Computed values

Within transition-state theory on rev-vdW-DF2//r²SCAN+rVV10, the reaction [C2H3O2]* + Mo(cht)(CO)3 → [C2H3O2]Mo(cht)(CO)2* + CO (Mo(cht)(CO)3 = tricarbonyl(cycloheptatriene)molybdenum) at a full inhibitor layer of acetic acid (bound by AcOH + OH* → C2H3O2* + H2O; 5.4 per nm²) on amorphous Al2O3 with 7.2 OH/nm² (1.11 nm² cell, gas at 10 Pa) (remark: not checked against measurements; one patch of a glass that a learned potential made; the reference layer relaxed to a lower form; the slab has a lower form; with estimated vibrations) is found to have an Arrhenius activation energy for desorption of the gaseous product at 250 °C of 0.21 eV and a log10 of the rate coefficient for desorption of the gaseous product in s⁻¹ at 250 °C of 12.3. layered hexagonal (held flat) Al0.75Sc0.25N with Ga on 33.3% of the cation sites (stress-free, one quasi-random Al20Ga16Sc12N48 cell) was studied in r²SCAN+rVV10, where its average QTAIM atomic charge of Al equals 2.51 e, its average QTAIM atomic charge of Ga equals 1.70 e, its average QTAIM atomic charge of Sc equals 1.89 e and its average QTAIM atomic charge of N equals -2.08 e. Within one-shot HSE06 on r²SCAN+rVV10 orbitals and geometries, a free-standing (011) film of 8 cation layers cut from polar orthorhombic (Pca21) Hf0.5Zr0.5O2 (polar axis c, Hf and Zr in alternate planes, with 1 H2O taken up on each face per 37 Å² cell) (remark: not checked against measurements) is found to have a parent bulk phase energy with the monoclinic (P21/c) bulk set to zero of 66.1 meV per cation. isolated Mo atom on a suspended pristine 1T-ZrS2 monolayer was studied in r²SCAN+rVV10 (remark: not checked against measurements), where its Eb for penetration through the sheet, from the landing site equals 2.63 eV. Within r²SCAN, interstitial H next to interstitial O in monoclinic HfO2 (space group P21/c) (charge +1, at a 3-fold site of O, C1 symmetry, atom: the defect's O, with 1 O and 3 Hf as neighbours) is found to have an on-site IFC along the stiffest principal axis (rest of the lattice fixed) of 26.0 eV/Å², a middle eigenvalue of the on-site force-constant matrix with all other atoms held fixed of 11.6 eV/Å² and a self-force constant along the softest principal axis with the rest of the lattice frozen of 3.56 eV/Å². Within r²SCAN+rVV10, HCOOH on the diamond (100) (2×1) reconstructed surface with each dimer atom capped by one H (coverage 0.99 per nm², intact) is found to have a net Bader charge of the adsorbate of -0.02 e and an adsorption-induced vacuum level shift of -0.05 eV. Within RPBE//rev-vdW-DF2, the reaction Ta(CH3O)* → Ta* + CH3O* on Si-terminated TaSi2(10-12) (remark: this method puts whole depositions too far uphill) is found to have a reaction energy with each species adsorbed separately of 1.40 eV. Within transition-state theory on r²SCAN+rVV10, bis(ethylcyclopentadienyl)ruthenium adsorbed on a full inhibitor layer of hexanethiol (bound by HexSH → C6H13S* + ½ H2; 6.1 per nm²), less one molecule per cell, on clean (111) facet of Cu (1.48 nm² cell) (remark: not checked against measurements; with estimated vibrations) is found to have an Arrhenius activation energy for molecular desorption (250 °C) of 0.55 eV, a log10 of the frequency factor for molecular desorption in s⁻¹ at 250 °C of 18.2, a log10 of the rate constant for non-dissociative desorption in s⁻¹ at 150 °C of 11.6 and a log10 of the rate constant for non-dissociative desorption in s⁻¹ at 250 °C of 12.9. The Sn_Si defect in beta-silicon nitride (charge -2, Sn relaxed off the site, like an interstitial beside a vacancy) was studied in r²SCAN, where its Sn displacement from the ideal lattice site equals 1.79 angstrom. Cl-adsorbed Si(100) (θ = 1.7 Cl/nm², clean starting surface: p(2×2), buckled dimers) (1.18 nm² cell) was studied in r²SCAN+rVV10 (remark: this method missed its lab check on level shifts), where its vacuum level shift relative to the unmodified surface, referenced to the electrostatic potential deep in the slab equals 0.24 eV. Within r²SCAN-D4//ωB97X-D3(BJ), the gas-phase dissociative ionization e⁻ + AlEtCl → AlCl⁺ + C2H5 + 2 e⁻ (remark: not checked against measurements) is found to have a thermodynamic threshold (T = 0 K) of 10.31 eV. A Zn atom (bonded to 4 O; 2.41 Å from the defect) at interstitial H (charge +1; as a hydroxyl; nearest metals Zn at 2.2 Å, Zn at 2.4 Å, Zn at 2.4 Å, Ga at 2.6 Å and Zn at 2.8 Å) in amorphous multicomponent oxide with In, Ga and Zn cations in a mole ratio of 1:3:6 was studied in r²SCAN (remark: not checked against measurements; a learned potential made the glass; includes a lasting rearrangement of the glass; without the cell's charged background, about 0.2 eV higher per unit of positive charge; with the core hole its sign may differ), where its Zn 1s XPS binding energy shift (initial-state approximation) referenced to the mean of all Zn sites in the defect-free film equals -0.47 eV and its initial-state ΔBE(Zn 1s) vs. the same atom without the defect equals 0.39 eV. Within r²SCAN with semicore states, an O atom (bonded to 3 In at 2.09 to 2.21 Å) in amorphous multicomponent oxide with In, Ga and Zn cations in a mole ratio of 10:1:1 (defect-free, quenched sample 1) (remark: such values missed their lab check; a learned potential made the glass) is found to have a ¹⁷O quadrupolar coupling constant C_Q of 4.20 MHz. Within LDA, monoclinic (P21/c) HfO2 with Sc on 6.25% of the cation sites and compensating vacancies on 1.56% of the O sites (clamped to the polar phase's (111) plane at +3% biaxial strain, in its own lowest orientation, one quasi-random Hf30Sc2O63 cell) (remark: not checked against measurements) is found to have an average clamped static dielectric constant of 18.4, a static ε^S33 in the film frame, long axis at ~55° and twofold axis at ~55° to the film normal, normal within the obtuse monoclinic angle of 18.4, a one third of the trace of the optical dielectric tensor of 5.07, a smallest principal static relative permittivity, strain-clamped of 15.3, an intermediate principal component of the static permittivity tensor (clamped) of 19.2 and a greatest principal value of the static relative permittivity tensor at zero strain change of 20.8. the elementary step WOCl* + * → WCl* + O* on tetragonal WSi2(112) with Si termination was studied in RPBE//rev-vdW-DF2 (remark: a much lower path may exist), where its Ea from the adsorbed reactant equals 1.40 eV. cyclo[C(CH2CH3)CH2CH2CH2CH]* → cyclo[C(CH2CH3)CH2CH2CHCH]* + H* on CsCl-type RuSi(110) with mixed Ru/Si termination was studied in RPBE//rev-vdW-DF2 (remark: the reactant is unbound in this method, so this means little), where its Ea from the adsorbed reactant equals 1.10 eV. The V_Pt defect in diplatinum silicide (space group I4/mmm) was studied in r²SCAN (remark: this method missed its lab check on diffusion in compounds), where its effective defect formation energy in the stoichiometric compound at 300 °C equals 1.16 eV. Within transition-state theory on rev-vdW-DF2//r²SCAN+rVV10, tetrakis(dimethylamido)hafnium adsorbed on a full inhibitor layer of butanethiol (bound by BuSH → C4H9S* + H*; 5.1 per nm²), less one molecule per cell, on bare C54-TiSi2(001) (1.57 nm² cell, gas at 10 Pa) (remark: not checked against measurements; the slab has a lower form; with estimated vibrations) is found to have a log₁₀ of the equilibrium fractional surface coverage of the undissociated molecule at 250 °C, reactions excluded of -9.5. The reaction MoOCl4 → MoOCl3* + Cl* at a full inhibitor layer of aniline (bound by aniline → C6H6N* + ½ H2; 4.5 per nm²) on bare TiN(100) slab (1.78 nm² cell, gas at 10 Pa) was studied in transition-state theory on rev-vdW-DF2//r²SCAN+rVV10 (remark: not checked against measurements; an unconfirmed saddle; its electronic state is in doubt; other bonds change too; the adsorbed precursor is ionized, so this holds only at about one per cell; the product can fall back, so it assumes a further step that takes 1 s; the top may be a constrained point on the way into the layer; with estimated vibrations), where its log₁₀ of the net reaction rate per surface site (s⁻¹) at 250 °C, side reactions ignored equals -9.9, its log₁₀ of the net reaction rate per surface site (s⁻¹) at 400 °C, side reactions ignored equals -10.9 and its log₁₀ of the net reaction rate per surface site (s⁻¹) at 550 °C, side reactions ignored equals -11.6. gaseous GaMe(OH2) (name: aqua(methyl)gallium) was studied in r²SCAN-D4//ωB97X-D3(BJ) (remark: not checked against measurements), where its IP_vert equals 7.19 eV and its adiabatic ionization energy equals 6.82 eV. tetragonal (P42/nmc) ZrO2 with Y on 6.25% of the cation sites and compensating vacancies on 1.56% of the O sites (clamped to the polar phase's (111) plane at +2% biaxial strain, in its own lowest orientation, one quasi-random Zr30Y2O63 cell) was studied in r²SCAN (remark: not checked against measurements; the tetragonal cell is distorted, and is tetragonal only on average), where its one third of the trace of the optical dielectric tensor equals 4.92. Within r²SCAN, polar orthorhombic (Pca21) Hf0.5Zr0.5O2 ((001) film at 0% biaxial strain, one quasi-random Hf16Zr16O64 cell, uniform polarization reversal through the tetragonal structure) (remark: not checked against measurements) is found to have a polarisation switching barrier of 63.1 meV per formula unit and a switched charge density along c divided by two (Ps) of 52.0 μC/cm2. the gas-phase dissociation InMe2(O2CH) → InMe2 + O2CH was studied in CCSD(T)//ωB97X-D3(BJ) (remark: not checked against measurements), where its bond dissociation energy at 0 K equals 4.86 eV. Within DD-r²SCAN, Li on Zn's site next to interstitial H in InGaZnO4 (space group P2/m) (with its cations ordered, net spin 1 μB at charge +1 and 0 μB at charge 0) (remark: such barriers missed their lab check, and real ones can be far lower) is found to have a classical electron-capture energy barrier from the crossing of the configuration-coordinate curves, initial charge +1 of 0.71 eV.